Computed values

- pristine rutile SnO2(110), reaction Sn* + 2 Al(C2H5)3(g) → [2 Al in Sn's place, with 2 C2H5 adsorbed]* + Sn(C2H5)4(g) at a top Sn atom (originally bonded to 5 O), 1.29 nm² supercell: RPBE//r2SCAN+rVV10 (remark: not checked against measurements; a state may be metastable; sensitive to the slab's thickness) reaction energy of the conversion -6.38 eV
- bare m-ZrO2(-111) surface, reaction Zr* + 2 GaCl3(g) → [2 Ga in Zr's place, with 2 Cl adsorbed]* + ZrCl4(g) at a top Zr atom (originally bonded to 6 O), 1.33 nm² supercell: r2SCAN+rVV10 (remark: not checked against measurements) reaction energy of the conversion -0.96 eV
- bare bixbyite Sc2O3(111), reaction Sc* + NbCl5(g) → [1 Nb in Sc's place, with 2 Cl adsorbed]* + ScCl3(g) at a top Sc atom (originally bonded to 5 O), 1.67 nm² cell: HSE06-D3(BJ)//r2SCAN+rVV10 (remark: not checked against measurements) reaction energy of the conversion -3.54 eV
- anatase TiO2(101) without adsorbates, reaction Ti* + 2 Ga(CH3)3(g) → [2 Ga in Ti's place, with 2 CH3 adsorbed]* + Ti(CH3)4(g) at a top Ti atom (originally bonded to 5 O), 1.55 nm² supercell: r2SCAN+rVV10 (remark: not checked against measurements; a state may be metastable) reaction energy of the conversion 2.02 eV